Simulation summary

Within PET-OMat-S (machine-learned potential), β-brass (CuZn) is found to have a formation energy from the elements of -0.1 eV/atom. Measurements on it find a formation enthalpy of -23 kJ/mol, or -0.12 eV/atom.
KCd2Hg2Sb3 [R-3m] was studied in DFT (PBEsol), where its formation energy from the elements equals -0.1 eV/atom.
Within BLYP, BaSiO3 [R-3m] is found to have a formation energy from the elements of -2.9 eV/atom. When BaSiO3 (P212121) is measured, the formation enthalpy is -3.3655 eV/atom (298 K).
Within r2SCAN meta-GGA, RuNi4 [Immm] is found to have a formation energy from the elements of 0.1 eV/atom.
Within MS0, In2Ga5P7 [R3m] (remark: doubtful: it includes the strain energy of another functional's geometry) is found to have a formation energy from the elements of -0.4 eV/atom.
Within optB86b-vdW, CaLi2Ga [Fm-3m] is found to have a formation energy from the elements of -0.2 eV/atom.
Within HSE06 hybrid DFT, Ni5AgCu4Bi2 [Cm] is found to have a formation energy from the elements of 0.1 eV/atom.
Within MACE-MPA-0 (machine-learned potential), Sc3Ge4 [Cmcm] is found to have a formation energy from the elements of -0.7 eV/atom.
Be4RuGe [F-43m] was studied in HSE06 hybrid DFT (remark: doubtful: it includes the strain energy of another functional's geometry), where its formation energy from the elements equals -0.3 eV/atom.
Co6Li2CdSi3 [Cmmm] was studied in r2SCAN meta-GGA (remark: doubtful: a missing or small moment may come from starting with too little spin, or none), where its formation energy from the elements equals -0.1 eV/atom.
Within HSE06 hybrid DFT, MoRh4 [I4/mmm] is found to have a formation energy from the elements of -0.1 eV/atom.
Within SOGGA, IrCo4 [C2/m] (remark: doubtful: it includes the strain energy of another functional's geometry) is found to have a formation energy from the elements of 0.1 eV/atom.
Within TM, Tl2CdPbS4 [I-42m] is found to have a formation energy from the elements of -0.4 eV/atom.
Within HSE06 hybrid DFT, La5ScAs6 [C2/m] (remark: doubtful: it includes the strain energy of another functional's geometry) is found to have a formation energy from the elements of -1.7 eV/atom.
USbS [P4/nmm] was studied in MACE-MPA-0 (machine-learned potential), where its formation energy from the elements equals -0.9 eV/atom.
Within HSE06 hybrid DFT, CsAcSe2 [P63/mmc] is found to have a formation energy from the elements of -2.0 eV/atom.